When Zn3NiO4 (Cmmm, orthorhombic) is calculated with PBEsol+U (remark: not the ground state), the maximum local spin moment is 1.733 Bohr magnetons.

When CaFeO2 (P4/mmm, tetragonal) is calculated with rSCAN, the maximum local spin moment is 3.668 Bohr magnetons.